Calculated properties

Within rev-vdW-DF2, the (11-20) face of ordered Hf0.25Zr0.5Ti0.25N (#156) (film thickness 6.2 Å) is found to have a work function φ of 3.83 eV. Within r2SCAN+D3(BJ), the (10-11) face of ScInO (#166) (film thickness 11.8 Å) is found to have a work function φ of 3.46 eV. A (10-10) film of VMoSi (roughly 12 angstroms thick, using the ordered phase's crystallographic axes, outermost vanadium atoms replaced by zirconium) was studied in HSE12, where its mean density of states in a window of roughly ±0.2 eV centred on E_F equals 0.308 states/eV per atom. The (10-10) surface of Mg3PtAl3Ge2 (P-62m) (11.7 Å film) was studied in HSE06, where its work function φ equals 3.92 eV. The (100) face of AuAsO4 (#82) (film thickness 9.0 Å) was studied in PBEsol+D3(BJ), where its ionization potential equals 7.77 eV. YMn4Si2 (#65) was studied in LDA, where its mean density of states in a window of roughly ±0.2 eV centred on E_F equals 0.656 states/eV per atom. Within r²SCAN, a neutral In vacancy in Co2Ni2InSb (P-6m2) (36-atom cell) (remark: not the ground state; doubtful) is found to have a net spin magnetisation per cell of 19.85 Bohr magnetons. The neutral selenium vacancy (site 1 of 2) in CdSn5Se6 (#12) (36-atom supercell) was studied in r2SCANh, where its calculated max. energy gap near E_F equals 0.575 eV and its calculated gap between the highest occupied and lowest unoccupied levels equals 0.575 eV. Within MACE-MPA-0 (machine-learned potential), ordered RbO2I0.75Cl0.25 (#44) is found to have a bulk modulus B_0 of 19 GPa. Manganese at the vanadium position in VCr3 (#123) (site fraction 1/8) was studied in HSEsol, where its mean density of states in a window of roughly ±0.4 eV centred on E_F equals 0.408 states/eV per atom. Within BEEF-vdW, the (010) face of HgZn2S3 (#43) (film thickness 17.6 Å) is found to have a conduction band minimum below the vacuum level of 4.74 eV. The (001) face of Ti3MoIr (#63) (film thickness 8.8 Å) was studied in r2SCAN+SOC (remark: doubtful: it includes the strain energy of another functional's geometry), where its specific surface energy equals 2.34 J m⁻².